* YCrO3 (Pnma): r2SCAN+U shear modulus 106 GPa, Young's modulus 272 GPa
* orthorhombic barium lanthanum silver telluride (BaLaAgTe3) (Cmcm, #63): r2SCAN+rVV10 volume 34 Å³/atom